Compound; Symmetry; System; Functional; Remark; Electron affinity [eV]
hexagonal LiGaGe (112̄0); P6₃mc, No. 186; 10.5 Å thin film; DFT-LDA; -; 4.2
rhombohedral InGa₂Al₂Sb₅ (112̄0); R3m, No. 160; 8.9 Å thin film; DFT-LDA; -; 4.1
rhombohedral BiSbSTe₂; R3m, No. 160; nanosheet, thickness of 3 layers; PBE+D3; doubtful; 4.1
tetragonal Cd₃Hg₂SeTe₄ (1 0 0); I4̄m2, No. 119; 9.3 Å thin film; DFT (PBE); -; 4.3
orthorhombic Hg₂ZnSeTe₂ (1 0 0); Imm2, No. 44; 6.6 Å thin film; PBE+D3(BJ); -; 4.2
rock-salt KH (0 0 1); -; 16.8 Å thin film; DFT (PBEsol); doubtful: the cell, or its vacuum, may be too small for this result; 0.7
In2MoO6; P42/mnm; (001) surface, 14.4 Å film; DFT (PBEsol); -; 3.7
orthorhombic ordered Ge₀.₅Si₀.₅O₂ (0 1 0); Cmmm, No. 65; 15.3 Å thin film; HSE06@PBE; -; 5.0